DFT results

1. cubic perovskite CsF3Sr (100) surface, terminated by half a plane of CsF, with SrF2 beneath, from the bulk band edges: r²SCAN electron affinity -0.03 eV
2. Pb3SnTe4 (111) surface in P4/mmm, PbTe-terminated, with SnTe beneath, from the bulk band edges: r2SCAN+rVV10 electron affinity 3.69 eV
3. La3Y13O24 in C2, (001) surface, ending in La3YO6 over YO2, from the bulk band edges: HSE electron affinity -0.36 eV
4. α-La2S3 (201) surface, terminated by half a plane of S, with S (out of LaS), half a plane of La, La (out of LaS), half a plane of S and S beneath, from the bulk band edges: r2SCAN+rVV10 electron affinity 3.99 eV
5. FO2RbS (001) surface in P21/m, F-terminated, with S beneath, from the bulk band edges: r²SCAN electron affinity 1.86 eV
6. La3NS3 (100) surface in Pnma, LaS-terminated, with S beneath, from the bulk band edges: HSE electron affinity 3.03 eV
7. C18H12CuKN2O2 in P-1, (010) surface, ending in H over H (out of CH), half a plane of H, C, half a plane of C, C (out of C2H), half a plane of C, half a plane of C, H, CH (out of C2H), half a plane of C, H, N, half a plane of H, C (out of CH), H, 2 C, C and H, from the bulk band edges: r2SCAN+rVV10 electron affinity 2.26 eV
8. Ag2O3Si (001) surface in P212121, Ag-terminated, with O beneath, from the bulk band edges: r²SCAN electron affinity 4.23 eV